{"compound": "ZrMnPt2", "space_group": "P4/mmm", "method": "WC", "atomic volume [Å^3/atom]": 16}
{"compound": "Fe3Al2", "space_group": "Fdd2", "system": "-1.6% biaxial strain in the (010) plane", "method": "MEAM (force field)", "atomic volume [Å^3/atom]": 12}
{"compound": "Mn3Fe2Co2", "space_group": "No. 69", "system": "ε_[001] = +2.4%, uniaxial", "method": "PET-OMat-S (machine-learned potential)", "atomic volume [Å^3/atom]": 11}
{"compound": "Hf2ZnAl", "space_group": "No. 38", "method": "SOGGA", "atomic volume [Å^3/atom]": 18}
{"compound": "MgInSnSb", "space_group": "P4mm", "system": "+0.75% uniaxial strain along [001]", "method": "r²SCAN", "atomic volume [Å^3/atom]": 26}
{"compound": "KBrF6", "space_group": "No. 166", "method": "SevenNet-l3i5+D3(BJ) (machine-learned potential)", "atomic volume [Å^3/atom]": 15}
{"compound": "Ga5SiTe4", "space_group": "I4/m", "method": "PET-OMat-S (machine-learned potential)", "atomic volume [Å^3/atom]": 27}
{"compound": "V10Ru", "space_group": "No. 12", "system": "ε_biax = -1% in the (001) plane", "method": "PBEsol", "atomic volume [Å^3/atom]": 13}